Calculated properties

crystal	symmetry	case	theory	remark	isotropic ⁶⁹Ga hyperfine coupling a [MHz]	axial ⁶⁹Ga hyperfine coupling b (A∥ = a + 2b) [MHz]
wurtzite gallium(III) nitride	P6<sub>3</sub>mc	pair made of a Fe dopant on a Ga site and the N self-interstitial, charge +2, spin 2, about C1 symmetry, nucleus: Ga with 4 N at 1.93 to 1.96 Å, 3.18 Å from the atom with the most spin	PBEsol on HSE06 geometries	may be spin-contaminated; the isotropic part lacks core polarization	10.6	1.41
beta-gallia	C2/m	Br dopant on an O site, charge +2, spin 1/2, on the O site with 3 Ga at a mean 1.91 Å, about C1 symmetry, nucleus: Ga with 5 O at 1.90 to 2.05 Å and 1 Br at 2.64 Å, 4.91 Å from the atom with the most spin	DD-PBE0 on HSE06 geometries	this charge is never the stable one; the isotropic part lacks core polarization	-20.3	3.44